Simulation summary

Q: What does ωB97M-V/C-PCM//B3LYP-D4 give for the splitting of WO2(OH)-OWO2OH (model cluster for WO3) at its W–O bond by the HF2⁻ anion together with the NH4⁺ cation in aqueous medium (3 further explicit waters, etchant at 1 mol/L, its parts already together, a path on which the metal first binds the new group) (remark: this method missed its lab check; the change with temperature is unreliable; the metal has fewer neighbors than in many solids, so may react far more easily than its film; the metal may hold too few waters; ωB97M-V's barriers on metals are below measured ones; forms with a further bridge, which can be much lower, were left out)?
A: The lg(k/s⁻¹) per bond from Eyring theory at 80 °C and c(preassociated etchant) = 1 mol/L is 3.4.

Q: What does r²SCAN-D4/SMD//B3LYP-D4 give for H3PO4-assisted hydrolysis of the Si–N bond in the SiCN cluster model Si(CH3)2(NH2)-NHSiH3 in aqueous solution (3 further explicit waters, etchant at 1 mol/L, associative path) (remark: this method missed its lab check; the change with temperature is unreliable; ωB97M-V's Si-N barriers are far below those from measured etch rates)?
A: The lg(k/s⁻¹) per bond from Eyring theory at 80 °C and c(etchant) = 1 mol/L is 6.7 and the lg(k/s⁻¹) per bond from Eyring theory at 160 °C and c(etchant) = 1 mol/L is 7.5.

Q: What does ωB97M-V/C-PCM//B3LYP-D4 give for the aqueous-phase reaction of OH⁻ with Si(OH)F2-SiH3 (Si cluster model) that breaks the Si-Si bond (3 further explicit waters, etchant at 1 mol/L, associative path) (remark: this method missed its lab check; the change with temperature is unreliable)?
A: The lg(k/s⁻¹) per bond from Eyring theory at 80 °C and c(etchant) = 1 mol/L is 5.8.

Q: What does LC-ωPBE-D3(BJ)/SMD//B3LYP-D4 give for the rupture of the silicon–silicon bond in a Si(SiH3)F2-SiH3 cluster representing silicon by HO2⁻ in aqueous medium without loss of the oxygen–oxygen bond (3 further explicit waters, etchant at 1 mol/L, associative path) (remark: this method missed its lab check; the change with temperature is unreliable; rough, as its top isn't a saddle)?
A: The lg(k/s⁻¹) per bond from Eyring theory at 80 °C and c(etchant) = 1 mol/L is 1.9.